Computed values

With HSE06, we obtain for Cs2AuO2I (Cmcm) a calculated VBM–CBM gap of 3.3 eV. Calculations on Cr3Ir3SiP2 (Amm2) with PBE yield a maximum local magnetic moment of 2.73 μB, a saturation magnetization of 0.00 T, an unsigned degree of spin polarisation at EF of 0.0 % and an energy gain of the FM state over the most stable alternative spin configuration of -194.6 meV per magnetic atom. Calculations on Cr5F12 (P-1) with r2SCAN+U yield a calculated minimum direct band gap of 1.96 eV. With r2SCAN+U, we obtain for RaCrO3 (P63/mmc) an E_f of -2.5 eV atom⁻¹. Calculations on LiAgMnTe2 (Fdd2) with r2SCANh yield a density of 5.12 g cm⁻³. Calculations on mercury(II) bromide (Pnma) with HSE06 yield a calculated minimum direct band gap of 3.66 eV. In the lab, HgBr2 (Cmc21) shows a band gap of 3.6 eV. Calculations on KZrS2 (R-3m) with r²SCAN yield a magnetic moment of 0.0 μ_B/atom. Calculations on LiFeO(SO4) (P-1) with r²SCAN yield a V/N of 11 Å³/atom. Calculations on Mg2MnO3 (P-3m1) with r2SCAN+U yield an E_f of -2.7 eV atom⁻¹. With r²SCAN, we obtain for niobyl phosphate (P4/n) a calculated minimum direct band gap of 4.03 eV. With r²SCAN, we obtain for MnZr2N3 (Immm) a magnetic moment of 0.0 μ_B/atom. With HSE06, we obtain for RbFeTe2 (I-4m2) a magnetic moment of 0.0 μ_B/atom. Calculations on U2CAs (R-3m) with r²SCAN yield an E_f of -0.6 eV atom⁻¹. With r2SCAN+U, we obtain for cobalt gallate (Fd-3m) a maximum local magnetic moment of 2.52 μB, a saturation magnetization of 0.00 T and an energy gain of the FM state over the most stable alternative spin configuration of -8.9 meV per magnetic atom. Calculations on IrVO4 (I41md) with r²SCAN yield a magnetic moment of 0.0 μ_B/atom. Calculations on La6Pt3Cd2As7 (R3m) with r²SCAN yield an E_f of -1.4 eV atom⁻¹.